Computed values

Compound & Space group & Functional & Density of states at the Fermi level [per eV per atom] \\
\hline
YAu & #62 & r2SCAN & 0.85 \\
Ca$_{3}$Pd$_{4}$Sn$_{2}$ & #12 & r2SCAN & 0.39 \\
CaIrGa$_{3}$ & #107 & r2SCAN & 0.46 \\
VNi$_{4}$Zn & #12 & r2SCAN & 0.80 \\
HfP & R3m & r2SCAN & 0.16 \\
ScTiTa$_{2}$C$_{4}$ & #10 & r2SCAN & 0.20 \\
Co$_{3}$Ni$_{4}$Pt$_{4}$ & #71 & r2SCAN & 0.92 \\
ZrNi$_{4}$Al$_{3}$ & #166 & r2SCAN & 0.57 \\
monoclinic Na2 Pd2 Se4 U1 & C2/m, monoclinic & r2SCAN & 0.27 \\
FeAuZn & #129 & r2SCAN & 0.37 \\
PtInS & #31 & r2SCAN & 0.26 \\
U$_{2}$Co$_{3}$Si$_{5}$ & #72 & r2SCAN & 0.36 \\
Hf4Ti2Al3N3 & C2/c & r2SCAN & 0.37 \\
SnNbS$_{2}$ & #187 & r2SCAN & 0.25 \\
La6AuTe2 & P-62m & r²SCAN+rVV10 & 0.84 \\
Mg$_{4}$Pd$_{5}$Ag & #123 & r2SCAN & 0.29 \\